| crystal | system | functional | remark | result |
|---|---|---|---|---|
| decomposition of *RhCl(PF3)2 to *RhCl(PF3) and *PF3 on CH3-modified Rh(211) (CH3 coverage 7.9 nm⁻²) | 1.78 nm² cell | harmonic transition-state theory on r2SCAN+rVV10//rev-vdW-DF2 | the same calculation in rev-vdW-DF2 missed its lab check on clean surfaces' barriers; the layer rearranges into a higher form than its reference, and a lower one may exist; a pose with a barely broken bond is lower; an adsorbed state may be short-lived; the search may have missed a lower arrangement of the layer; only an estimate, as no saddle converged; the slab's lower magnetic state isn't used; may be too fast, as any rise to the separated fragments isn't counted | 200 °C forward rate constant, log10(k/s⁻¹) 11.8; 300 °C forward rate constant, log10(k/s⁻¹) 12.0; 400 °C forward rate constant, log10(k/s⁻¹) 12.1 |
| dissociation of adsorbed HCOOH into adsorbed COOH and H on Ir(111) at an EtCp precoverage of 1.9 nm⁻² | 1.61 nm² cell | harmonic transition-state theory on RPBE//rev-vdW-DF2 | - | 200 °C forward rate constant, log10(k/s⁻¹) 0.2; 300 °C forward rate constant, log10(k/s⁻¹) 2.0; 400 °C forward rate constant, log10(k/s⁻¹) 3.3; log10 of the reverse rate coefficient in s⁻¹ per surface site at 300 °C, for unit coverages of the reacting species -3.4 |
| the reaction Mo(cyclo[CCHCHCHCHCH])* → Mo* + cyclo[CCHCHCHCHCH]* on Mo(110) | - | harmonic transition-state theory on rev-vdW-DF2 | this method missed its lab check on barriers; an adsorbate's ring lies on the surface, and has nearly left its metal | 200 °C forward rate constant, log10(k/s⁻¹) 6.7; 300 °C forward rate constant, log10(k/s⁻¹) 7.8; 400 °C forward rate constant, log10(k/s⁻¹) 8.6 |
| Zr(C2H5)Br3* → ZrBr3* + C2H5* on aluminum-terminated D0₂₃-phase ZrAl3(110) | - | harmonic transition-state theory on RPBE//rev-vdW-DF2 | - | 200 °C forward rate constant, log10(k/s⁻¹) 9.8; 300 °C forward rate constant, log10(k/s⁻¹) 10.5; 400 °C forward rate constant, log10(k/s⁻¹) 11.0; log10 of the reverse rate coefficient in s⁻¹ per surface site at 300 °C, for unit coverages of the reacting species 9.9 |
| CH3* → CH2* + H* on CH3-precovered Ru(10-15) (7.4 CH3/nm²) | 1.35 nm² cell | harmonic transition-state theory on r2SCAN+rVV10//rev-vdW-DF2 | the same calculation in rev-vdW-DF2 missed its lab check on clean surfaces' barriers | 200 °C forward rate constant, log10(k/s⁻¹) 9.6; 300 °C forward rate constant, log10(k/s⁻¹) 10.2; 400 °C forward rate constant, log10(k/s⁻¹) 10.6; log10 of the reverse rate coefficient in s⁻¹ per surface site at 300 °C, for unit coverages of the reacting species 6.8 |
| surface step SiIN(C(CH3)(NCH(CH3)2))(CH(CH3)2)* → I* + SiN(C(CH3)(NCH(CH3)2))(CH(CH3)2)* on Ni/Si-terminated NiSi (010) (cell setting b < a < c) | - | harmonic transition-state theory on optB88-vdW//rev-vdW-DF2 | the same calculation in rev-vdW-DF2 missed its lab check on barriers | 200 °C forward rate constant, log10(k/s⁻¹) 11.9; 300 °C forward rate constant, log10(k/s⁻¹) 12.1; 400 °C forward rate constant, log10(k/s⁻¹) 12.2 |
| reaction Ru(EtCp)2* + H* → Ru(EtCp)* + EtCpH* on Al-terminated RuAl(100) precovered with 13.6 H per nm² | 1.61 nm² cell, EtCpH: 1-ethylcyclopentadiene | harmonic transition-state theory on RPBE//rev-vdW-DF2 | only an estimate, as no saddle converged; may be too fast, as any rise to the separated fragments isn't counted | log10(kf/s⁻¹) at 200 °C, per site at unit coverages -6.9; log10(kf/s⁻¹) at 300 °C, per site at unit coverages -3.6; log10(kf/s⁻¹) at 400 °C, per site at unit coverages -1.3 |
| CH3N(CH3)CHCH2* → N(CH3)2* + CH2CH* on Al-terminated NiAl(100) | - | harmonic transition-state theory on rev-vdW-DF2 | this method missed its lab check on barriers | 200 °C forward rate constant, log10(k/s⁻¹) 4.7; 300 °C forward rate constant, log10(k/s⁻¹) 6.4; 400 °C forward rate constant, log10(k/s⁻¹) 7.6; log10 of the reverse rate coefficient in s⁻¹ per surface site at 300 °C, for unit coverages of the reacting species 0.7; reactive sticking coefficient at 300 °C (log10) 0.0 |
| reaction Al(CH2CHCH2)(N(CH3)2)2* → Al(N(CH3)2)2* + CH2CHCH2* on Al-terminated Ni2Al3(10-11) | - | harmonic transition-state theory on RPBE//rev-vdW-DF2 | the barrier may be too low, as DFT didn't follow the whole path; the barrier may be far too high, as the path may not begin at the reactant's lowest pose | 200 °C forward rate constant, log10(k/s⁻¹) 9.4; 300 °C forward rate constant, log10(k/s⁻¹) 10.2; 400 °C forward rate constant, log10(k/s⁻¹) 10.8; log10 of the reverse rate coefficient in s⁻¹ per surface site at 300 °C, for unit coverages of the reacting species 4.5; reactive sticking coefficient at 300 °C (log10) -0.1 |
| dissociation of SiClOCH3* into SiOCH3* and Cl* on the Si-terminated HfSi(210) surface (lattice parameters b < c < a) | - | harmonic transition-state theory on RPBE//rev-vdW-DF2 | - | 200 °C forward rate constant, log10(k/s⁻¹) 12.0; 300 °C forward rate constant, log10(k/s⁻¹) 12.2; 400 °C forward rate constant, log10(k/s⁻¹) 12.3; log10 of the reverse rate coefficient in s⁻¹ per surface site at 300 °C, for unit coverages of the reacting species 9.0 |
| SiClCH3(ads) → SiCH3(ads) + Cl(ads) on CoSi2(110) with mixed Co/Si termination | - | harmonic transition-state theory on r2SCAN+rVV10//rev-vdW-DF2 | the same calculation in rev-vdW-DF2 missed its lab check on barriers | 200 °C forward rate constant, log10(k/s⁻¹) 10.2; 300 °C forward rate constant, log10(k/s⁻¹) 10.6; 400 °C forward rate constant, log10(k/s⁻¹) 10.9; log10 of the reverse rate coefficient in s⁻¹ per surface site at 300 °C, for unit coverages of the reacting species 5.0 |
| elementary step MoOBr* + * → MoO* + Br* on Mo5Si3(110) with Si termination | - | harmonic transition-state theory on rev-vdW-DF2 | this method missed its lab check on barriers; the barrier may be too low, as DFT didn't follow the whole path | 200 °C forward rate constant, log10(k/s⁻¹) 0.5; 300 °C forward rate constant, log10(k/s⁻¹) 2.8; 400 °C forward rate constant, log10(k/s⁻¹) 4.3; log10 of the reverse rate coefficient in s⁻¹ per surface site at 300 °C, for unit coverages of the reacting species 3.9 |